We ran HSE06 hybrid DFT on InAlO3 (R32) and found that its calculated largest gap near EF is 3.998 eV and its calculated E_gap (HOMO-LUMO) is 3.998 eV.
We ran HSE03 on a neutral Se-on-S antisite (site 2 of 3) in TiSn2S3Se3 (P3m1) (36-atom cell) and found that its calculated largest gap near EF is 0.762 eV and its calculated E_gap (HOMO-LUMO) is 0.762 eV.